Calculations on an O atom (bonded to 2 Si at 1.64 to 1.66 Å with an angle of 129°; 4.9 Å from the defect's centre; 1.0 Å into the amorphous SiO2 from the interface at the Si face (0001) of 4H-SiC) at a regular C-C bond with added 2 H (charge 0; 0.6 Å into the 4H-SiC from the interface at the Si face (0001) of 4H-SiC) in a stack of 4H-SiC with SiO2 films on its polar faces (model 4) with r2SCAN ΔSCF on HSE06 geometries (remark: atoms' shifts narrowly missed their lab check; one small model of the interface; the named bond stays whole, and another breaks) yield a ΔBE(O 1s) vs. the interior mean of defect-free amorphous SiO2 of -0.75 eV.
Calculations on Mo((CH3)3CN)2Cl2(ads) → Mo((CH3)3CN)2Cl(ads) + Cl(ads) on the Mo(110) surface precovered with 24.0 B atoms per nm² (cell cross-section 1.75 nm^2) with RPBE//rev-vdW-DF2 (remark: the barrier may be far too high, as the path may not begin at the reactant's lowest pose; the search may have missed a lower arrangement of the layer; no saddle was found on the path; the clean surface's value is doubtful) yield an E_max(covered) − E_max(clean) along the proposed path, each referenced to the gas of 2.41 eV.
Calculations on a Ga atom (bonded to 4 O; 3.14 Å from the defect) at an O vacancy with one H 2.0 Å away (charge -1; as H on metal; the missing O was bonded to 3 Ga; the metals nearest to the vacant site are Ga at 1.2 Å, Ga at 1.5 Å, Ga at 2.9 Å, Ga at 3.3 Å and Ga at 3.5 Å) in non-crystalline Ga-Zn oxide of metal composition Ga:Zn = 5:1 with r²SCAN (remark: not checked against measurements; a learned potential made the glass; metals trap two of the electrons; includes a lasting rearrangement of the glass; without the cell's charged background, about 0.2 eV higher per unit of positive charge; with the core hole its sign may differ) yield a ΔEB(Ga 1s, initial state) with respect to the pristine-film Ga average of 0.61 eV and a Ga 1s binding energy shift in the initial-state approximation, relative to the same atom without the defect of 0.47 eV.
Calculations on the band of the Si-C stretch of CH2 bonded to C and Si (mixed with the symmetric Si-O stretch of O bonded to two Si; skeletal bend at Si bonded to C, two Cl and O; one mode per cell) at the reacting site after the step O-H* + Si(nPr)Cl3 → O-Si(nPr)Cl2* + HCl on alpha-cristobalite SiO2 (101) surface carrying 4.9 × 10¹⁴ single silanols/cm² (supercell cross-section 1.6 nm²) with r2SCAN+rVV10 (remark: such values missed their lab check in r2SCAN+rVV10; the product may have lower forms) yield an ω_harm of 786 cm^-1.
Calculations on initially clean Rh(111) after adsorption of 24.1 F atoms per nm² (0.75 nm^2 surface supercell) with r2SCAN+rVV10 (remark: a rebuilt layer, which a real surface needn't reach; r2SCAN+rVV10's magnetism here may be an artefact) yield a broken back-bond count per simulation cell of 29.
Calculations on an O atom (bonded to 3 In and 1 Ga; 3.35 Å from the defect) at an O vacancy with one H 3.7 Å away (charge -1; as H on metal; the missing O was bonded to 2 In and 1 Ga; the metals nearest to the vacant site are In at 2.0 Å, In at 2.0 Å, In at 3.4 Å, In at 3.4 Å and In at 3.5 Å) in non-crystalline In-Ga oxide of metal composition In:Ga = 3:1 with LAK on r2SCAN geometries (remark: such values missed their lab check; a learned potential made the glass; metals trap two of the electrons, and in HSE06 such forms are almost never as stable as charge +1) yield an electric quadrupole coupling constant C_Q of the O-17 nucleus of 1.69 MHz.
With r²SCAN, we obtain for an O atom (neighbours Ga at 1.82 Å (which has 4 O), Zn at 1.93 Å (4 O), Zn at 1.95 Å (4 O); 3.23 Å from the defect) at an O vacancy holding one H (charge -1; as H on metal; the missing O was bonded to 1 Ga and 2 Zn; nearest metals Zn at 1.4 Å, Ga at 1.6 Å, Zn at 2.3 Å, Zn at 3.2 Å and Zn at 3.3 Å) in non-crystalline Ga-Zn oxide of metal composition Ga:Zn = 1:2 (remark: not checked against measurements; a learned potential made the glass; metals trap two of the electrons, and in HSE06 such forms are almost never as stable as charge +1; without the cell's charged background, about 0.2 eV higher per unit of positive charge; with the core hole its sign may differ) a ΔEB(O 1s, initial state) with respect to the pristine-film O average of -0.21 eV and an O 1s binding energy shift in the initial-state approximation, relative to the same atom without the defect of 0.27 eV.
With r²SCAN, we obtain for ordered Sc-for-Ga substitution (1 per 8 Ga sites) in gallium nitride (GaN) (space group P63mc, No. 186) (wurtzite phase, neutral Ga7ScN8 cell with P3m1 symmetry) (remark: good to about 1 Å³) a volume change per Sc atom relative to the pure host of 5.7 Å3.
With RPBE on r2SCAN geometries, we obtain for Be on Ta's site in Ta (space group Im-3m) (remark: not checked against measurements) an E_sol(Be) vs. bulk Be of 0.96 eV.
With r2SCAN with semicore states, we obtain for an O atom (bonded to 4 In at 2.08 to 2.28 Å) in amorphous multicomponent oxide with In, Ga and Zn cations in a mole ratio of 3:1:1 (defect-free quenched configuration #8) (remark: such values missed their lab check; a learned potential made the glass) an electric quadrupole coupling constant C_Q of the O-17 nucleus of -1.16 MHz.
Calculations on SiF2 adsorbed on Si-terminated ZrSi2(021) (c < a < b) with RPBE//rev-vdW-DF2 (remark: the same calculation in rev-vdW-DF2 missed its lab check) yield a binding energy to the surface (negative if bound) of -1.71 eV and a formation energy taking HF(g), SiH4(g) and H2(g) as reference states of -2.60 eV.
With r²SCAN, we obtain for an Y dopant on an Al site (Y_Al) in niobium trialuminide (NbAl3) (space group I4/mmm, No. 139) (lowest-energy inequivalent site) (remark: not checked against measurements) a dissolution energy of Y with elemental bulk Y and Al as reference states of 1.92 eV.
Calculations on the reaction F* + H* → HF(g) (recombinative desorption) at two top atoms that face each other across a trough (Si-F and Ge-H) on H-terminated Si(110) except at the reaction site (periodic surface cell, 1.25 nm²) with r2SCAN+rVV10 (remark: this method missed its lab check on barriers; the saddle may be that of another motion) yield an Ea of 2.83 eV, a reverse activation barrier measured from the adsorbed final state of 0.01 eV and an overall reaction barrier, maximum energy rise from any state to a subsequent state, including product desorption of 3.04 eV.
Calculations on aniline/Au(111) (clean surface) (molecularly adsorbed at 0.86 per nm²) with rev-vdW-DF2 (remark: the same calculation in r2SCAN+rVV10 missed its lab check; the real surface's reconstruction is left out) yield a ΔE_ads (negative means binding) of -0.94 eV.
With PBEsol ΔSCF on r2SCAN geometries, we obtain for a Sb dopant on an Al site (Sb_Al) in rhombohedral lanthanum aluminate (space group R-3c, No. 167) (charge +2, atom: Al with 6 O at 1.87 to 1.93 Å, 3.8 Å from the defect) (remark: such values missed their lab check, which had only other elements) an Al 2p core-level shift relative to the perfect crystal of 0.30 eV.
Calculations on a Ga atom (bonded to 5 O at 1.87 to 2.00 Å) in amorphous In-Ga-Zn oxide (In:Ga:Zn = 1:4:1) (defect-free, quenched sample 6) with r2SCAN with semicore states (remark: such values missed their lab check; a learned potential made the glass) yield a quadrupole interaction constant C_Q of the ⁷¹Ga nucleus of 10.3 MHz.
With RPBE//rev-vdW-DF2, we obtain for the reaction AlCl* → Al* + Cl* on Al-terminated NiAl(100) an activation energy from the adsorbed reactant of 0.78 eV and a transition-state energy relative to the gas-phase reactant of -1.69 eV.
With r²SCAN, we obtain for a C dopant on a P site complexed with a Si dopant on an In site (C_P–Si_In) in zincblende indium phosphide (charge 0, C3v symmetry, atom: the defect's Si, with 1 C and 3 P as neighbours) (remark: further local modes may be missing) an on-site IFC along the stiffest principal axis (rest of the lattice fixed) of 15.9 eV/Å², a self-force constant along the middle principal axis with the rest of the lattice frozen of 10.4 eV/Å² and a self-force constant along the softest principal axis with the rest of the lattice frozen of 10.4 eV/Å².
Calculations on an α-In2Se3-type monolayer of AlGaSeTe2 (Te-Al-Se-Ga-Te from the bottom) (the polar form is the one with its fourfold metal below, in the reversed form with its fourfold metal above, on the polar form's lattice) with r²SCAN (remark: not checked against measurements; the polar form is unstable) yield a calculated band gap Eg of 1.1 eV.
With LAK on r2SCAN geometries, we obtain for a Zn atom (bonded to 4 O; 2.45 Å from the defect) at interstitial H (charge +1; as a hydroxyl; nearest metals Zn at 2.5 Å, Zn at 2.5 Å, Zn at 2.5 Å, In at 2.7 Å and In at 2.8 Å) in non-crystalline In-Zn oxide of metal composition In:Zn = 1:1 (remark: such values missed their lab check; a learned potential made the glass; includes a lasting rearrangement of the glass) a nuclear quadrupole coupling constant C_Q of ⁶⁷Zn of -21.3 MHz.
Calculations on interstitial H in amorphous In-Sn oxide (In:Sn = 5:1) (155-atom sample no. 1) with DD-PBE0 + transition-state theory with r2SCAN prefactors (remark: a learned potential made the glass; the activation energy is too high, to judge by measurements on In-Ga-Zn oxides) yield a log10 of the defect diffusion coefficient in cm²/s for charge state +1 at 100 °C of -19.3, a log10 of the defect diffusion coefficient in cm²/s for charge state +1 at 200 °C of -15.8, a log10 of the defect diffusion coefficient in cm²/s for charge state +1 at 300 °C of -13.4 and a log10 of the defect diffusion coefficient in cm²/s for charge state +1 at 400 °C of -11.7.
Calculations on the reaction Rh(CH2CHCH2)(CO)2* → Rh(CO)2* + CH2CHCH2* on Si-terminated MnP-type RhSi(011) (axes b < a < c) precovered with 20.2 Rh per nm² (cell cross-section 1.58 nm^2) with harmonic transition-state theory on RPBE//rev-vdW-DF2 (remark: an adsorbed state may be short-lived; it may split as it lands; the surface itself rearranges; may be too fast, as any rise to the separated fragments isn't counted) yield a lg(k_fwd/s⁻¹) at 200 °C of 13.0, a lg(k_fwd/s⁻¹) at 300 °C of 13.1 and a lg(k_fwd/s⁻¹) at 400 °C of 13.1.
With PBE0-D3(BJ)//ωB97X-D3(BJ), we obtain for the gas-phase abstraction Rh(EtCp)(CO)2 + O → Rh(cyclo[C(CHCH3)CHCHCHCH])(CO)2 + OH (remark: the same calculation in ωB97M-V missed its lab check on transition metals' reaction enthalpies) a reaction enthalpy ΔHr (298 K) of -72.6 kJ/mol.
Calculations on a CuInP2S6-type monolayer of CuYP2S6 (second-lowest form kept from a search in a 1×2 cell, on the polar form's lattice, space group P21) with r2SCAN+rVV10 (remark: not checked against measurements; only roughly relaxed, and may have returned to the polar or another known form) yield an E_rel (reference: polar phase) of -62 meV per 10-atom cell, an absolute potential difference between the vacua on its two sides of 0.00 V and a thickness d (outermost atomic plane to outermost atomic plane) of 3.71 Å.